Calculations on NpAuTlS3 (Cmcm) with DFT (r2SCAN) yield a mean atomic volume of 25.5 Å3/atom.

Calculations on Ca3Sr (C2/m) with DFT (r2SCAN) yield an elastic modulus c11 of 32.1 GPa, an elastic modulus c12 of 5.6 GPa, an elastic modulus c13 of 10.0 GPa, an elastic modulus c22 of 29.3 GPa, an elastic modulus c23 of 12.0 GPa and an elastic modulus c33 of 26.3 GPa.

Calculations on the 119Sn Mössbauer spectrum of Ti2Co2Sn (Cmmm) with DFT (r2SCAN) yield an isomer shift (IS) at the Sn site relative to CaSnO3 or SnO2 of 1.81 mm/s, a quadrupolar splitting for Sn of 2.01 mm/s, a principal EFG component Vzz at the Sn site of -23.4 ×10²¹ V/m² and a Sn quadrupolar asymmetry parameter ηQ of 0.44.

With r2SCAN+U+rVV10, we obtain for Cs3RbCo2Cl8 (P-3m1) an energy separation to the next valence band of the same spin of 0.00 eV.

With r2SCAN+rVV10, we obtain for CuLa2RbSe4 (Cmcm) an average Bader volume of Rb of 27.6 Å3, an average Bader volume of La of 22.0 Å3, an average Bader volume of Cu of 15.6 Å3 and an average Bader volume of Se of 36.3 Å3.

With r2SCAN+rVV10, we obtain for InHoBa2Se5 (Cmc21) an electron effective mass along the a axis of 0.18 m_0, a me* along c of 0.28 m_0 and an effective mass of electrons along the crystallographic b axis of 0.51 m_0.

Calculations on Cd2Rb2CsCl7 (I4/mmm) with r2SCAN+rVV10 yield a number of electrons in occupied 5p states per Cs atom of 6.0, a normalized first moment of the occupied Cs 5p projected density of states about the VBM of -5.87 eV, a number of electrons in occupied 4p states per Rb atom of 6.0, a normalized first moment of the occupied Rb 4p projected density of states about the VBM of -8.69 eV, a number of electrons in occupied 4d states per Cd atom of 10 and a normalized first moment of the occupied Cd 4d projected density of states about the VBM of -6.59 eV.

With DFT (r2SCAN), we obtain for Pt3Rh2Ru (P21/m) a density of states at the Fermi level of 1.26 per eV per atom.

With DFT (r2SCAN), we obtain for BiNa2IO6 (P21/c) a b-axis hole effective mass of 1.1 m_0, a hole eff. mass (6° from a) of 1.6 m_0 and a m* of holes at 6° from the normal to (001) of 3.1 m_0.

With DFT (r2SCAN), we obtain for Fe3Ni3Rh2 (Pmmm) a lightness (L*) of 84, an a* coordinate in CIELAB color space of -1, a b* value of 2 and a C*ab of 2.

Calculations on SnAg3 (I4/mmm) with DFT (r2SCAN) yield a mean Bader charge on silver atoms of -0.08 e and a mean Bader charge on tin atoms of 0.24 e.

With DFT (r2SCAN), we obtain for Cr2As (P-62m) an ε1 at 633 nm of 7.3 and an imaginary part of the dielectric function at 633 nm of 15.

Calculations on CoSrSeO6 (C2) with r2SCAN+U yield a VBM offset between the two spin channels of 0.14 eV and an E_CBM(opposite spin) − E_CBM of 0.32 eV.

Calculations on CoSnO3 (R-3) with hybrid DFT (HSE06) yield a max abs(m) in Co atomic spheres of 2.62 Bohr magnetons.

With DFT (r2SCAN), we obtain for Ga2PtIrBa (P4/nmm) a compression modulus of 93 GPa.

Calculations on MgHf2Nb3N6 (C2/m) with DFT (r2SCAN) yield an ε2^inter(3 eV) of 7.8 and an ε2^inter(5 eV) of 4.8.

Calculations on Zn6AuPt2 (Immm) with DFT (r2SCAN) yield an ε2^inter(3 eV) of 7.7 and an ε2^inter(5 eV) of 4.1.

With DFT (r2SCAN), we obtain for RhY3O (Cmcm) a worst-axis ρ0λ of 53.5 ×10⁻¹⁶ Ω m² and a spin polarisation of the current of 7 %.

With DFT (r2SCAN), we obtain for VPd6Sb (P4/mmm) a mean Bader charge on vanadium atoms of 1.27 e, a mean Bader charge on palladium atoms of -0.31 e and a mean Bader charge on antimony atoms of 0.61 e.

With DFT (r2SCAN), we obtain for TlPuGeO5 (P-1) a Nv at 300 K of 6e+20 cm^-3, an energy separation to the next valence band of the same spin of 0.03 eV and an energy spacing ΔE between the α- and β-spin valence-band tops of 0.18 eV.

Calculations on β-Ge3N4 (P63/m) with GW (G₀W₀@r2SCAN) yield a calculated smallest direct gap of 4.02 eV, a Z factor at the valence band edge of 0.78, a quasiparticle residue at the bottom of the conduction band of 0.82, a calculated energy gap including spin-orbit interaction of 4.02 eV and a calculated min. direct gap (incl. SOC) of 4.02 eV.

Calculations on Y2SnN (R-3m) with DFT (r2SCAN) yield an ε1 at 633 nm of -2.6 and an imaginary part of the dielectric function at 633 nm of 13.

With DFT (r2SCAN), we obtain for Gd3Si2O6Cl5 (C2/m) an elastic modulus c11 of 133 GPa, an elastic modulus c12 of 22.3 GPa, an elastic modulus c13 of 50.4 GPa, an elastic modulus c22 of 97.5 GPa, an elastic modulus c23 of 7.6 GPa and an elastic modulus c33 of 114 GPa.

With r2SCAN+rVV10, we obtain for CaSb2P (P4mm) a R at λ = 450 nm of 45 %, a R at λ = 550 nm of 40 %, a R at λ = 633 nm of 36 % and a R at λ = 650 nm of 38 %.

With DFT (r2SCAN), we obtain for SnVNbC (P-3m1) a modulus of the vanadium nuclear quadrupole coupling e²Qq/h of 2.30 MHz, a highest V NQR frequency of 0.493 MHz, a principal EFG component Vzz at the Sn site of -27.0 ×10²¹ V/m² and a Sn quadrupolar asymmetry parameter ηQ of 0.00.

Calculations on CuNiO2 (P63/mmc) with r2SCAN+U yield a modulus of the nickel nuclear quadrupole coupling e²Qq/h of 1.29 MHz, a highest Ni NQR frequency of 0.646 MHz, a principal EFG component Vzz at the O site of 0.81 ×10²¹ V/m², an O quadrupolar asymmetry parameter ηQ of 0.00, a modulus of the oxygen nuclear quadrupole coupling e²Qq/h of 0.500 MHz and a highest O NQR frequency of 0.150 MHz.

Calculations on SnLa5Se4 (I4/m) with r2SCAN+rVV10 yield a mean atomic volume of 29.6 Å3/atom.

Calculations on Nb2SrTl2O7 (C2/m) with r2SCAN+rVV10 shifted to the HSE06 gap yield a refractive index in the long-wavelength limit of 2.31, an electronic part of the relative permittivity (εel) of 5.33, a refractive index at 589 nm of 2.40, a zero-frequency electronic birefringence Δn(0) of 0.150, a birefringence (λ = 589 nm) of 0.173 and a direct-transition absorption onset at α = 1 × 10⁴ cm⁻¹ of 4.05 eV.

With r2SCAN+rVV10, we obtain for HfCe2Sr3As6 (C2/m) a shortest Hf–As distance of 2.78 Å, a shortest Ce–As distance of 2.91 Å and a shortest Sr–As distance of 3.11 Å.

With DFT (r2SCAN), we obtain for ZnLa5 (P4/mmm) a lightness (L*) of 84, an a* coordinate in CIELAB color space of 1, a b* value of -2 and a C*ab of 2.

Calculations on AlPdScLi (F-43m) with DFT (r2SCAN) yield an average Bader volume of Li of 3.4 Å3, an average Bader volume of Sc of 11.7 Å3, an average Bader volume of Pd of 31.4 Å3 and an average Bader volume of Al of 17.5 Å3.

With DFT (r2SCAN), we obtain for Ga5Sr6 (Immm) a N_4d(EF) of Sr in states/(eV·Sr atom) of 0.30, a N_4s(EF) of Ga in states/(eV·Ga atom) of 0.020 and a N_4p(EF) of Ga in states/(eV·Ga atom) of 0.48.